DFT results

Compound & Case & Method & Remark & Result \\
\hline
α-cristobalite SiO2(101) surface with 4.9 single silanol groups per nm² & N atom (in C8H23HfN4; bonded to N, 2 C and Hf) of the adsorbed product of the step O-Hf(NEtMe)3* + Me2NNH2 → O-Hf(NEtMe)2(NHNMe2)* + HNEtMe (earlier: Hf(NEtMe)4 binds at O-H and loses NEtMe as HNEtMe), at a coverage of 0.61/nm² & HSE06 ΔSCF on r²SCAN+rVV10 geometries & its lab check passed, but had no case like this; the product may have lower forms & binding energy E_b of the nitrogen 1s level with respect to the vacuum level of the surface without adsorbates (calibrated to one measured line) 405.89 eV \\
Ru(0001), with a quarter layer of O in hcp hollows (2×2) & N atom (in C2H6N; bonded to 2 C, and to Ru of the surface) of reacted Sn(NMe2)4 (split into C6H18N3Sn (on Ru) and C2H6N (on Ru)), coverage 0.99 per nm² & RPBE ΔSCF on r²SCAN+rVV10 geometries & its lab check passed, but had no case like this; other products may be lower & nitrogen 1s electron binding energy below the Fermi level after calibration against a single experimental peak 397.37 eV \\
(0001) surface of β-Si3N4 with NH2 and NH coverages of 6.0 and 6.0 nm⁻² & surface N atom (bonded to H and Si, and to Hf of the adsorbate; accepting an H bond from N; 0.1 Å above the adsorbate-free surface's top heavy atom) beside the adsorbed product of the step N-Hf(NH2)(NMe2)2* + NH3 → N-Hf(NH2)2(NMe2)* + HNMe2 (earlier: Hf(NMe2)4 binds at N-H and loses NMe2 as HNMe2, then NH3 replaces the grafted group's NMe2 with NH2, releasing HNMe2), at a coverage of 0.67/nm² & HSE06 ΔSCF on r²SCAN+rVV10 geometries & its lab check passed, but had no case like this; the product may have lower forms & binding energy E_b of the nitrogen 1s level with respect to the vacuum level of the surface without adsorbates (calibrated to one measured line) 400.21 eV; ΔBE(N 1s) vs. the substrate peak -0.22 eV \\
adsorbate-free Mo (110) facet & N atom (bonded to H, N and C, and to Mo of the surface) of intact adsorbed 1,2,4-triazole, at a coverage of 0.89/nm² & PBEsol ΔSCF on r²SCAN+rVV10 geometries & its lab check passed, but had no case like this & nitrogen 1s electron binding energy below the Fermi level after calibration against a single experimental peak 400.58 eV \\
gaseous (ethyldimethylamine)trihydridoaluminium (AlH3(NEtMe2)) & N atom (bonded to 3 C and Al), free molecule & RPBE ΔSCF on r²SCAN+rVV10 geometries & its lab check passed, but lacked some of these elements & N 1s core ionization energy (vacuum-level reference, calibrated using one measured peak) 406.28 eV; E_B(N 1s) − E_B(N 1s of N bonded to 3 H in gas-phase NH3) 0.76 eV \\
HfO2 (amorphous, 6.7 surface OH per nm²) & N atom (in C8H25N4Zr; bonded to 2 C and Zr; one of 2 alike) of reacted Zr(NMe2)4 (turned into C8H25N4Zr (with H from the slab, on Hf and O)), at a coverage of 0.84/nm² & PBEsol ΔSCF on r²SCAN+rVV10 geometries & its lab check passed, but had no case like this; one small patch, and a learned potential made the glass; other products may be lower & binding energy E_b of the nitrogen 1s level with respect to the vacuum level of the surface without adsorbates (calibrated to one measured line) 402.55 eV \\
bare TiN(100) & surface N atom (bonded to 5 Ti, and to W of the adsorbate; level with the adsorbate-free surface's top heavy atom) beside intact adsorbed WF6, coverage 0.86 per nm² & r²SCAN ΔSCF on r²SCAN+rVV10 geometries & its lab check passed, but had no case like this & nitrogen 1s electron binding energy below the Fermi level after calibration against a single experimental peak 397.49 eV; ΔBE(N 1s) vs. the substrate peak 0.27 eV; N 1s XPS shift due to initial-state effects, measured from the substrate's own peak 0.25 eV; screening component of the substrate-referenced nitrogen 1s binding-energy shift 0.02 eV \\
bare C54-TiSi2(001) & N atom (bonded to 3 C, and to Ti of the surface) of intact adsorbed NMe3, coverage 0.64 per nm² & PBEsol ΔSCF on r²SCAN+rVV10 geometries & its lab check passed, but had no case like this; the thin slab distorts; the surface is metastable, as it has a lower form & nitrogen 1s electron binding energy below the Fermi level after calibration against a single experimental peak 400.82 eV \\
InGaZnO4 (amorphous, 6.9 surface OH per nm²) & N atom (bonded to 2 C and Ta; one of 2 alike) of intact adsorbed Ta(NMe2)5, at a coverage of 0.86/nm² & r²SCAN ΔSCF on r²SCAN+rVV10 geometries & its lab check passed, but had no case like this; one small patch, and a learned potential made the glass; the surface is metastable, as it has a lower form; at best metastable, as a reacted form is lower & binding energy E_b of the nitrogen 1s level with respect to the vacuum level of the surface without adsorbates (calibrated to one measured line) 402.10 eV \\
Si(100)-(2×1), with one F on each dimer atom & N atom (in N2, which has no bond to the surface; bonded to N; one of 2 alike) of reacted N2O (split into N2 (with no bond to the surface) and O (on Si)), coverage 0.85 per nm² & HSE06 ΔSCF on r²SCAN+rVV10 geometries & other products may be lower; less sure, as electrons probably drifted into a level that the hole pulls down & binding energy E_b of the nitrogen 1s level with respect to the vacuum level of the surface without adsorbates (calibrated to one measured line) 408.32 eV \\
gaseous bis(dimethylamino)dimethylsilane (SiMe2(NMe2)2) & N atom (bonded to 2 C and Si; one of 2 alike), isolated molecule & HSE06 ΔSCF on r²SCAN+rVV10 geometries & - & N 1s core ionization energy (vacuum-level reference, calibrated using one measured peak) 403.68 eV; E_B(N 1s) − E_B(N 1s of N bonded to 3 H in gas-phase NH3) -1.84 eV \\
gaseous 4-methylamino-3-penten-2-one (Hacnac) & N atom (bonded to H and 2 C; donating an H bond to O), isolated molecule & PBEsol ΔSCF on r²SCAN+rVV10 geometries & - & N 1s core ionization energy (vacuum-level reference, calibrated using one measured peak) 405.11 eV; E_B(N 1s) − E_B(N 1s of N bonded to 3 H in gas-phase NH3) -0.41 eV \\
AlN(10-10) (clean surface) & surface N atom (bonded to 2 Al, and to S of the adsorbate; 0.4 Å above the adsorbate-free surface's top heavy atom) beside reacted SF6 (split into F3S (on N) and 3 × F (on Al)), at a coverage of 1.08/nm² & HSE06 ΔSCF on r²SCAN+rVV10 geometries & its lab check passed, but had no case like this; other products may be lower; less sure, as electrons probably drifted into a level that the hole pulls down & binding energy E_b of the nitrogen 1s level with respect to the vacuum level of the surface without adsorbates (calibrated to one measured line) 405.39 eV; ΔBE(N 1s) vs. the substrate peak 4.26 eV \\
adsorbate-free Ir (111) facet & N atom (bonded to 3 C, and to Ir of the surface) of intact adsorbed NMe3, at a coverage of 0.98/nm² & r²SCAN ΔSCF on r²SCAN+rVV10 geometries & its lab check passed, but had no case like this & nitrogen 1s electron binding energy below the Fermi level after calibration against a single experimental peak 400.01 eV \\
adsorbate-free Rh (111) facet & N atom (bonded to 3 C, and to Rh of the surface) of intact adsorbed NMe3, at a coverage of 1.01/nm² & PBEsol ΔSCF on r²SCAN+rVV10 geometries & its lab check passed, but had no case like this & nitrogen 1s electron binding energy below the Fermi level after calibration against a single experimental peak 400.17 eV \\